Simulation summary

Q: What does ωB97M-V/C-PCM//B3LYP-D4 give for the aqueous oxidation of the Si-Si bond of SiH(SiH3)(OH)-SiH3 (a cluster model of silicon) by ClO⁻ (3 further explicit waters, etchant at 1 mol/L, one-step oxidation) (remark: this method missed its lab check; only the oxidant's O transfer was searched, and its Cl transfer may be much faster)?
A: The activation free energy at 25 °C (largest rise from the reactants or any earlier minimum) is 35.8 kJ mol⁻¹ and the log10 k (Eyring, per bond, k in s⁻¹, 25 °C, 1 M etchant) is 6.5.

Task: estimate the ωB97M-V/C-PCM//B3LYP-D4 result for the HO₂⁻(aq) oxidation of the Si–C bond of the SiC or SiCO cluster model Si(OH)F₂–CH₂SiH₃ (3 more waters included explicitly, 1 mol dm⁻³ etchant, oxidation proceeds stepwise) (remark: this method missed its lab check; B3LYP-D4 and ωB97M-V disagree, so the saddle may be misplaced; probably too high, as this functional overestimates saddles with a long O-O bond).
Answer: largest free energy barrier at 25 °C measured from the reactants or any preceding on- or off-pathway minimum 117.9 kJ mol⁻¹ and log10 k (Eyring, per bond, k in s⁻¹, 25 °C, 1 M etchant) -7.9

Task: estimate the ωB97M-V/SMD//B3LYP-D4 result for the wet-etch step in which aqueous F⁻ together with NH₄⁺ breaks the Si-N bond of Si(CH₂SiH₃)(OH)₂-NHSiH₃ (cluster model for SiCN) (associative mechanism, 3 additional explicit waters, preformed etchant complex at 1 mol/L) (remark: this method missed its lab check; ωB97M-V's Si-N barriers are far below those from measured etch rates).
Answer: activation free energy at 25 °C (largest rise from the reactants or any earlier minimum) 51.5 kJ mol⁻¹ and lg(k/s⁻¹) per bond from Eyring theory at 25 °C and c(preassociated etchant) = 1 mol/L 3.8

Task: estimate the PBE0-D3(BJ)/SMD//B3LYP-D4 result for the aqueous cleavage of the Sn-O bond of Sn(CH3)2(OH)-OSn(OH)2CH3 (a cluster model of a tin-oxo resist) by H2O2 (keeping its O-O bond) (pathway with the entering group first bound to the metal, at 1 M etchant with 3 more explicit waters) (remark: this method missed its lab check; rough, as its top isn't a saddle; the metal has fewer neighbors than in many solids, so may react far more easily than its film; the metal may hold too few waters; ωB97M-V's barriers on metals are below measured ones; forms with a further bridge, which can be much lower, were left out).
Answer: activation free energy at 25 °C (largest rise from the reactants or any earlier minimum) 19.9 kJ mol⁻¹ and log10 k (Eyring, per bond, k in s⁻¹, 25 °C, 1 M etchant) 9.3

Task: estimate the PBE0-D3(BJ)/SMD//B3LYP-D4 result for the aqueous cleavage of the Ge-O bond of GeH3-OH by OH⁻ (3 further explicit waters, etchant at 1 mol/L, associative path) (remark: this method missed its lab check).
Answer: activation free energy at 25 °C (largest rise from the reactants or any earlier minimum) 38.5 kJ mol⁻¹ and log10 k (Eyring, per bond, k in s⁻¹, 25 °C, 1 M etchant) 6.0

Q: What does LC-ωPBE-D3(BJ)/SMD//B3LYP-D4 give for the aqueous cleavage of the Ge-Ge bond of Ge(GeH₃)₃-GeH₃ (a cluster model of germanium) by acid hydrolysis with H₃O⁺ (3 additional explicit solvent waters, etchant standard state 1 mol/L, alternative (non-minimum) pathway, dissociative) (remark: this method missed its lab check; rough, as a constrained structure stands in for a saddle; ωB97M-V's barriers for Ge and SiGe are far above those from measured etch rates)?
A: The activation free energy at 25 °C (largest rise from the reactants or any earlier minimum) is 198.0 kJ mol⁻¹.

Task: estimate the ωB97M-V/SMD//B3LYP-D4 result for the aqueous cleavage of the Si-O bond of Si(CH₂CH₂CF₃)(OH)₂-OSiH₃ (a cluster model of a low-k film or a silane's monolayer) by HF with H₃O⁺ (associative mechanism, 3 additional explicit waters, preformed etchant complex at 1 mol/L) (remark: this method missed its lab check).
Answer: activation free energy at 25 °C (largest rise from the reactants or any earlier minimum) 70.4 kJ mol⁻¹ and lg(k/s⁻¹) per bond from Eyring theory at 25 °C and c(preassociated etchant) = 1 mol/L 0.5

Task: estimate the ωB97M-V/SMD//B3LYP-D4 result for the aqueous cleavage of the Si-C bond of SiF3-C≡CH (a cluster model of a low-k film, as made or after a plasma) by OH⁻ (microsolvated by 3 extra waters, 1 mol/L etchant, associative route) (remark: this method missed its lab check).
Answer: activation free energy at 25 °C (largest rise from the reactants or any earlier minimum) 84.0 kJ mol⁻¹ and log10 k (Eyring, per bond, k in s⁻¹, 25 °C, 1 M etchant) -1.9

Q: What does ωB97M-V/C-PCM//B3LYP-D4 give for H₂O₂-mediated In–O bond scission in the In₂O₃ model cluster InCl₂(H₂O)-OIn(OH)₂(H₂O) in water without cleavage of the etchant's O–O bond (3 additional explicit water molecules, 1 M etchant, alternative to the lowest pathway found, incoming group binds to the metal first) (remark: this method missed its lab check; the metal has fewer neighbors than in many solids, so may react far more easily than its film; the metal may hold too few waters; ωB97M-V's barriers on metals are below measured ones; forms with a further bridge, which can be much lower, were left out)?
A: The activation free energy at 25 °C (largest rise from the reactants or any earlier minimum) is 41.8 kJ mol⁻¹.

Q: What does r2SCAN-D4/SMD//B3LYP-D4 give for the reaction of HCl with YF₂(H₂O)–OY(OH)₂(H₂O) (model compound for Y₂O₃) that cleaves the Y–O linkage in aqueous solution (3 additional explicit water molecules, 1 M preassociated etchant, incoming ligand binds to the metal first) (remark: this method missed its lab check; the metal has fewer neighbors than in many solids, so may react far more easily than its film; the metal may hold too few waters; ωB97M-V's barriers on metals are below measured ones; forms with a further bridge, which can be much lower, were left out)?
A: The activation free energy at 25 °C (largest rise from the reactants or any earlier minimum) is 35.3 kJ mol⁻¹ and the lg(k/s⁻¹) per bond from Eyring theory at 25 °C and c(preassociated etchant) = 1 mol/L is 6.6.

Task: estimate the ωB97M-V/C-PCM//B3LYP-D4 result for Ge–Ge bond oxidation by H₂O₂ in water (Ge(SiH₃)₂(OH)-GeH₃ cluster model of SiGe) (extra explicit H2O: 3, etchant: 1 mol/L, path: alternative to lowest found, mechanism: multistep oxidation) (remark: this method missed its lab check; ωB97M-V's barriers for Ge and SiGe are far above those from measured etch rates).
Answer: activation free energy at 25 °C (largest rise from the reactants or any earlier minimum) 158.7 kJ mol⁻¹

Q: What does LC-ωPBE-D3(BJ)/SMD//B3LYP-D4 give for the aqueous cleavage of the Ge-Si bond of Ge(SiH3)2(OH)-SiH3 (a cluster model of SiGe) by HF2⁻ with NH4⁺ (3 further explicit waters, etchant at 1 mol/L, its parts already together, direct path with no adduct) (remark: this method missed its lab check; ωB97M-V's barriers for Ge and SiGe are far above those from measured etch rates)?
A: The activation free energy at 25 °C (largest rise from the reactants or any earlier minimum) is 170.8 kJ mol⁻¹ and the lg(k/s⁻¹) per bond from Eyring theory at 25 °C and c(preassociated etchant) = 1 mol/L is -17.1.

Task: estimate the r2SCAN-D4/SMD//B3LYP-D4 result for the oxidative attack of aqueous ClO⁻ on the Ge–Si bond of the GeH(SiH₃)₂–SiH₃ cluster model of SiGe (3 more waters included explicitly, 1 mol dm⁻³ etchant, oxidation proceeds stepwise) (remark: this method missed its lab check; only the oxidant's O transfer was searched, and its Cl transfer may be much faster; ωB97M-V's barriers for Ge and SiGe are far above those from measured etch rates).
Answer: activation free energy at 25 °C (largest rise from the reactants or any earlier minimum) 39.8 kJ mol⁻¹ and log10 k (Eyring, per bond, k in s⁻¹, 25 °C, 1 M etchant) 5.8

Q: What does r2SCAN-D4/SMD//B3LYP-D4 give for Si(CH₃)(OH)₂–OSiH₃ + HF (aqueous Si–O cleavage, low-k organosilicate cluster model) (microsolvated by 4 extra waters, 1 mol/L etchant, associative route) (remark: this method missed its lab check)?
A: The activation free energy at 25 °C (largest rise from the reactants or any earlier minimum) is 59.4 kJ mol⁻¹ and the log10 k (Eyring, per bond, k in s⁻¹, 25 °C, 1 M etchant) is 2.4.

Q: What does ωB97M-V/C-PCM//B3LYP-D4 give for the aqueous cleavage of the Si-H bond of Si-H at a corner of a ten-atom cage cut from silicon and capped with H, as on a (111) face (a cluster model of silicon) by acid hydrolysis with H3O⁺ (direct mechanism with no adduct intermediate, 3 additional explicit waters, etchant concentration 1 mol/L) (remark: this method missed its lab check; probably too high, as the hydronium must stay beside the bond)?
A: The activation free energy at 25 °C (largest rise from the reactants or any earlier minimum) is 197.2 kJ mol⁻¹ and the log10 k (Eyring, per bond, k in s⁻¹, 25 °C, 1 M etchant) is -21.7.

Task: estimate the PBE0-D3(BJ)/SMD//B3LYP-D4 result for Si-N bond breaking by 2 HF (aqueous, Si3N4 cluster model Si(NHSiH₃)₂F-NHSiH₃) (3 additional explicit water molecules, 1 M preassociated etchant, alternative associative pathway, not the lowest path found) (remark: this method missed its lab check; ωB97M-V's Si-N barriers are far below those from measured etch rates).
Answer: activation free energy at 25 °C (largest rise from the reactants or any earlier minimum) 59.8 kJ mol⁻¹

Task: estimate the PBE0-D3(BJ)/SMD//B3LYP-D4 result for water-induced Ge–Ge bond scission in the Ge(GeH₃)(OH)₂-GeH₃ cluster model of germanium in aqueous solution (in pure water, 6 extra waters treated explicitly, direct reaction without adduct formation, not the most favorable pathway found) (remark: this method missed its lab check; ωB97M-V's barriers for Ge and SiGe are far above those from measured etch rates).
Answer: activation free energy at 25 °C (largest rise from the reactants or any earlier minimum) 130.2 kJ mol⁻¹

Q: What does ωB97M-V/SMD//B3LYP-D4 give for germanium Ge-Ge bond oxidation (aqueous, oxidizer H₂O₂, cluster model GeH₂(GeH₃)-GeH₃) (microsolvated with 1 extra H2O, 1 mol·L⁻¹ etchant, oxidation in a single step) (remark: this method missed its lab check; ωB97M-V's barriers for Ge and SiGe are far above those from measured etch rates)?
A: The activation free energy at 25 °C (largest rise from the reactants or any earlier minimum) is 181.5 kJ mol⁻¹, the log10 k (Eyring, per bond, k in s⁻¹, 25 °C, 1 M etchant) is -19.0 and the per-bond log_10(k_TST/L mol⁻¹ s⁻¹) at 25 °C in the dilute limit is -19.0.

Q: What does DLPNO-CCSD(T)/CBS//B3LYP-D4 plus ωB97M-V/SMD solvation give for the oxidation of the Si-Si bond in the silicon cluster model SiH₂F-SiH₃ by aqueous H₂O₂/NH₃ (3 additional explicit solvent waters, etchant standard state 1 mol/L, etchant pieces together from the start, non-lowest alternative, multistep oxidation) (remark: this method missed its lab check)?
A: The activation free energy at 25 °C (largest rise from the reactants or any earlier minimum) is 37.0 kJ mol⁻¹.

Task: estimate the DLPNO-CCSD(T)/CBS//B3LYP-D4 plus ωB97M-V/SMD solvation result for the aqueous cleavage of the Si-Si bond of Si(OSiH3)(SiH3)(OH)-SiH3 (a cluster model of silicon with oxygen) by F⁻ (associative alternative to the lowest reaction path identified, at 1 M etchant with 3 more explicit waters) (remark: this method missed its lab check; rough, as a constrained structure stands in for a saddle).
Answer: activation free energy at 25 °C (largest rise from the reactants or any earlier minimum) 53.0 kJ mol⁻¹

Task: estimate the r2SCAN-D4/SMD//B3LYP-D4 result for H₃PO₄-induced Zr–O bond scission in Zr(OSiH₃)₂(OH)-OSiH₃ (a cluster representing zirconium silicate) in water (pathway with the entering group first bound to the metal, at 1 M etchant with 3 more explicit waters) (remark: this method missed its lab check; the metal has fewer neighbors than in many solids, so may react far more easily than its film; the metal may hold too few waters; ωB97M-V's barriers on metals are below measured ones; forms with a further bridge, which can be much lower, were left out).
Answer: activation free energy at 25 °C (largest rise from the reactants or any earlier minimum) 55.0 kJ mol⁻¹ and log10 k (Eyring, per bond, k in s⁻¹, 25 °C, 1 M etchant) 3.2

Task: estimate the PBE0-D3(BJ)/SMD//B3LYP-D4 result for the aqueous cleavage of the Si-B bond of Si(OH)3-BH3⁻ (a cluster model of boron-doped silicon) by F⁻ (dissociative route in 1 M etchant with 3 extra explicit solvent waters) (remark: this method missed its lab check; continuum solvation is poor at so high a charge).
Answer: activation free energy at 25 °C (largest rise from the reactants or any earlier minimum) 142.3 kJ mol⁻¹ and log10 k (Eyring, per bond, k in s⁻¹, 25 °C, 1 M etchant) -12.1

Task: estimate the r2SCAN-D4/SMD//B3LYP-D4 result for the cleavage of the Si–H bond in the SiGe cluster model SiH(GeH₃)(OH)-H by aqueous F⁻ (microsolvated by 3 extra waters, 1 mol/L etchant, associative route) (remark: this method missed its lab check; rough, as its top isn't a saddle).
Answer: activation free energy at 25 °C (largest rise from the reactants or any earlier minimum) 70.1 kJ mol⁻¹ and log10 k (Eyring, per bond, k in s⁻¹, 25 °C, 1 M etchant) 0.5

Q: What does PBE0-D3(BJ)/SMD//B3LYP-D4 give for the oxidation of the Si–Sn linkage in the SiGeSn model compound SiH₃–SnH₃ with AcOOH in H2O (3 further explicit waters, etchant at 1 mol/L, a second alternative to the lowest path found, multistep oxidation) (remark: this method missed its lab check; rough, as a constrained structure stands in for a saddle)?
A: The activation free energy at 25 °C (largest rise from the reactants or any earlier minimum) is 103.4 kJ mol⁻¹.